DFT results

We ran RPBE//r²SCAN+rVV10 on the etch step (*O)Si(CH3)3 + HF(g) + NH3(g) → (*O)SiF(CH3)2 + CH4(g) + NH3(g) (HF replacing CH3, with NH3 as the proton's relay) on silylated alpha-cristobalite SiO2 (101) surface, 2.4 O-SiMe3 and 2.4 OH per square nanometer (1.63 nm² cell) (remark: not checked against measurements; a proton is already shared or passed in the adsorbed state) and found that its total binding energy of the two co-adsorbed molecules before reaction (negative if bound) is -0.52 eV.
We ran HSE06-D3(BJ)//r²SCAN+rVV10 with a ωB97M-V cluster correction on the etch step (*N)2(*NH)SiCl + HF(g) + HF(g) → (*N)2SiClF + *NH2 + HF(g) (HF breaking the Si-N back bond (to *NH), with a second HF as the proton's relay) on β-Si3N4(0001) surface with 6.0 Cl atoms and 6.0 NH groups per nm² (1.50 nm² cell) (remark: not checked against measurements) and found that its total binding energy of the two coadsorbed reactants relative to the free molecules and surface (negative if bound) is -0.49 eV.
When the etch step (*N)(*O)2Si(NH2) + HF(g) + H2O(g) → (*N)(*O)2SiF + H2O(g) + NH3(g) (HF replacing NH2, with H2O as the proton's relay) on amorphous Si2N2O with 1.7 NH2, 3.4 OH and 3.4 NH per nm² (at the Si that starts bonded to O at 1.63, O at 1.64, N at 1.71 and N at 1.72 Å, whose 1.71 Å bond breaks, 1.18 nm² cell) is calculated with rev-vdW-DF2//r²SCAN+rVV10 (remark: not checked against measurements; one patch of a glass that a learned potential made; one site of one small amorphous model; the surface is metastable, as it has a lower form), the total binding energy of the two coadsorbed reactants relative to the free molecules and surface (negative if bound) is -1.64 eV.